As₇Mo₆Ni₁₆ (space group Fm-3m), (111) facet, ISPIN = 1 by r²SCAN → surface energy 1.52 J/m2
Ba₃O₁₃V₄ (space group C2/c), (100) facet by r²SCAN → surface energy 0.40 J/m2
MoO₄Zn (space group P2/c), (120) facet by r²SCAN+U+rVV10 → surface energy 0.94 J/m2
AgMgNaO₄Sn (space group P2₁/c), (302) facet by r²SCAN+rVV10 → surface energy 1.15 J/m2
Pt₅SiTi (space group P4/mmm), (111) facet by LDA → surface energy 2.31 J/m2
AlKLa₄O₂₀Ta₄Ti (space group P-1), (001) facet by r²SCAN → surface energy 0.14 J/m2
BiK₃S₃ (space group P2₁3), (100) facet by r²SCAN → surface energy 0.27 J/m2
As₆Pt₉Si₂ (space group Fm-3m), (311) facet by r²SCAN+rVV10 → surface energy 1.28 J/m2
Al₂LiRh (space group Cmme), (010) facet by GGA-PBEsol → surface energy 1.57 J/m2
2H-SiC (space group P63mc), (11-20) surface by r²SCAN+rVV10 → surface energy 3.09 J/m2; vs experiment: SiC (hexagonal, P63mc): mean surface energy 3 J/m²
B₃Co₂NiTaW₂ (space group P2₁/c), (010) facet, ISPIN = 1 by r²SCAN → surface energy 3.62 J/m2
AsCdPSi (space group I2₁2₁2₁), (011) facet by r²SCAN+rVV10 → surface energy 0.91 J/m2